First-principles data

| Crystal | Case | Functional | Remark | Result |
|---|---|---|---|---|
| gallium arsenide | interstitial Ta atom, charge +1, spin 1, about C3v symmetry, nucleus: Ga with 4 As at 2.44 to 2.45 Å, 4.7 Å from the atom with the most spin, mean of 6 alike | DD-PBE0 on HSE06 geometries | the isotropic part lacks core polarization | A_iso(⁶⁹Ga) 22.9 MHz; dipolar hyperfine coupling T(⁶⁹Ga) (A∥ = A_iso + 2T) 1.00 MHz |
| ZnO with 8.33% cation-site Cd doping in the layered-hexagonal (h-BN-type) phase, layers held planar | epitaxial constraint: wurtzite-phase (0001), biaxial strain -2%, single quasirandom configuration, Zn44Cd4O48 | LDA | not checked against measurements | lattice constant a 3.153 Å; lattice constant c 5.369 Å |
| Ga-Zn-O in the amorphous phase (Ga:Zn at. ratio 1:1) | Zn atom (neighbours O at 2.02, 2.02 and 2.08 Å; H at 1.58 Å; nearest metal Ga at 2.84 Å; 1.58 Å from the defect) at interstitial H (charge -1; as H on metal; nearest metals Zn at 1.6 Å, Zn at 1.8 Å, Ga at 3.1 Å, Ga at 3.2 Å and Zn at 3.3 Å) | r2SCAN | not checked against measurements; a learned potential made the glass; usually not the lowest form at this charge; without the cell's charged background, about 0.2 eV higher per unit of positive charge; with the core hole its sign may differ | initial-state contribution to the Zn 1s binding energy shift from the average over Zn atoms in the defect-free film 0.73 eV; Zn 1s binding energy shift without final-state effects, relative to the same atom in the absence of the defect 0.12 eV |
| SiH2Cl2/Si-terminated CoSi2(111) with an Cl precoverage of 9.0 nm⁻² | cell cross-section 1.12 nm^2 | RPBE//rev-vdW-DF2 | the same calculation in rev-vdW-DF2 missed its lab check on clean surfaces; the surface itself rearranges; may include a further rebuilding of the surface | adsorption energy (negative values indicate binding) 0.14 eV; change in adsorbate binding energy from the clean surface (positive = weakened, negative = strengthened) -0.04 eV |